## (100)-oriented Sc3Pd7 surface (C2/m), 7.0 Å thick film
BEEF-vdW results
remark: doubtful
density of states within about 0.2 eV of the Fermi energy: 0.484 states/eV per atom

## CsCl-type CoFe, cadmium on the iron site (Cd_Fe), 1-in-16 replacement
PBEsol+DMFT results
long-time d-shell moment in the paramagnet (maximum over sites): 2.463 μB
max. instantaneous d moment: 2.706 μB

## Fe3O4 (Amm2), Zr substituting for Fe (site 1 of 2), 1 in 18
vdW-DF-cx results
density of states within about 0.4 eV of the Fermi energy: 0.667 states/eV per atom
spin polarization near the Fermi level: -17.40 %
net spin magnetisation per cell: 4.977 μB
maximum local spin moment: 3.689 μB

## IrCo5Ni (I4mm), (100) surface, 5.1 Å film
DFT-PBEsol results
remark: doubtful: the cells may differ in a second way, such as a distortion that only some of them made, so their differences needn't come from the stated change
separation of the film's two opposite outermost atomic planes: 5.013 angstrom
minimum interatomic distance: 2.308 angstrom

## La2Co5B4 (Fmmm), ruthenium on the cobalt site (Ru_Co) (site 1 of 3), 1-in-15 replacement
DFT-r2SCAN results
substitution energy: -0.77 eV

## CrNiN2 (I-42d)
AM05 results
density of states within about 0.4 eV of the Fermi energy: 0.651 states/eV per atom
spin polarization near the Fermi level: 10.93 %
maximum local spin moment: 0.531 μB

## Hf2SiAsTe2 (P-4m2), 2D sheet, N = 2 layers
r2SCAN+D3(BJ) results
remark: doubtful
cleavage energy: 0.44 J m-2

## Ca2MgCoRh (C2/c)
optB88-vdW results
magnetic moment per atom: 0.21 μ_B/atom